formula, space group, case, functional, result
Ni₂AlO₅B, No. 55, (001) face, r2SCAN+U, E_surf 1.35 J/m^2
TaYB₄, No. 191, -, "a learned potential, quasi-harmonic to first order, on a structure that the potential relaxed and DFT didn't", "orientationally averaged coefficient of linear thermal expansion α at 300 K from a machine-learned interatomic potential 5.5 10⁻⁶/K; average linear CTE (300–1000 K, MLIP) 7.2 10⁻⁶/K; MLIP-predicted mode-averaged Gruneisen parameter at T = 300 K 1.41; (∂P/∂T)_V at 300 K from a machine-learned interatomic potential 3.75 MPa/K; α_a(300 K) from a machine-learned interatomic potential 4.6 10⁻⁶/K; linear thermal expansivity parallel to b at T = 300 K (machine-learned force field) 4.6 10⁻⁶/K"
Pb₁₁Cs₁₂GeBr₂₄Cl₁₂, No. 8, -, HSEsol, density ρ 4.85 g/cc; energy relative to competing phases 12 meV atom⁻¹
Sr2Bi2O2S3, C2/m, -, r2SCAN meta-GGA, K_0 49 GPa